Computed values

When the C interstitial paired with N on a lattice site in silicon (Si) (spin state with total moment 1 μB for defect charge 0 and 0 μB for defect charge -1) is calculated with DFT-r2SCAN (remark: such values missed their lab check), the reorganisation energy λ for q = 0, starting at the q = -1 equilibrium geometry is 0.15 eV, the Huang–Rhys factor S for relaxation in charge state 0 from the geometry of charge state -1 is 5.0, the energy of the effective phonon mode at charge 0, 1D configuration coordinate for the 0/-1 transition is 29 meV, the reorganisation energy λ for q = -1, starting at the q = 0 equilibrium geometry is 0.12 eV, the Huang–Rhys factor S for relaxation in charge state -1 from the geometry of charge state 0 is 4.1 and the energy of the effective phonon mode at charge -1, 1D configuration coordinate for the 0/-1 transition is 30 meV.